Crystal & Space group & System & Method & Result \\
\hline
Fe$_{7}$Co$_{4}$Pt$_{3}$ & #123 & - & RPBE & DOS within ~0.4 eV of E$_{F}$ 0.770 states/eV per atom; near-E$_{F}$ spin polarization -56.56 %; largest on-site spin moment 3.049 Bohr magnetons \\
Nb$_{3}$MoO$_{8}$ & #65 & - & WC & DOS within ~0.4 eV of E$_{F}$ 0.426 states/eV per atom; near-E$_{F}$ spin polarization -7.77 %; largest on-site spin moment 1.503 Bohr magnetons \\
TaWMo$_{2}$S$_{8}$ & #44 & under biaxial strain of +3.6% in the (010) plane, other dimensions fixed & GFN1-xTB (tight binding) & DOS within ~0.4 eV of E$_{F}$ 0.303 states/eV per atom \\
ZrTiGe$_{2}$ & #59 & - & rev-vdW-DF2 & DOS within ~0.4 eV of E$_{F}$ 0.462 states/eV per atom \\
GeCTe4 & C2 & at 2 GPa & r²SCAN & DOS within ~0.4 eV of E$_{F}$ 0.351 states/eV per atom \\
Ga$_{3}$B$_{3}$N$_{4}$As$_{2}$ & #156 & - & DFT-LDA & DOS within ~0.4 eV of E$_{F}$ 0.268 states/eV per atom \\
delta-MoN & P63mc & - & PW91 & DOS within ~0.4 eV of E$_{F}$ 0.404 states/eV per atom \\
HfZr2N3 & P21/m & - & r²SCAN & DOS within ~0.4 eV of E$_{F}$ 0.307 states/eV per atom; total-energy difference E − E(ordered P2/m) -4.714 meV/atom \\
NbMo$_{2}$HfS$_{8}$ & #187 & - & r²SCAN & DOS within ~0.4 eV of E$_{F}$ 0.271 states/eV per atom \\
Ta$_{3}$RuC$_{2}$ & #194 & - & AM05 & DOS within ~0.4 eV of E$_{F}$ 0.515 states/eV per atom \\
SbB5N6 & Amm2 & on the lattice of AlB5N6 & PBE+D3 & DOS within ~0.4 eV of E$_{F}$ 0.270 states/eV per atom \\
HfZr$_{3}$Ti$_{2}$N$_{6}$ & #8 & +0.5% biaxial strain parallel to (001) & RPBE & DOS within ~0.4 eV of E$_{F}$ 0.378 states/eV per atom \\
TaSbS$_{5}$ & #63 & - & GGA-PBEsol & DOS within ~0.4 eV of E$_{F}$ 0.681 states/eV per atom \\
Ti2WMoAl12 & P4/mmm & - & GGA-PBE & DOS within ~0.4 eV of E$_{F}$ 0.347 states/eV per atom \\
VCo$_{2}$NiSi$_{2}$ & #31 & - & GGA-PBEsol & DOS within ~0.4 eV of E$_{F}$ 0.948 states/eV per atom \\
Zr$_{3}$Al$_{3}$C$_{5}$ & #194 & +2% biaxial strain parallel to (0001) & revTPSS & DOS within ~0.4 eV of E$_{F}$ 0.099 states/eV per atom \\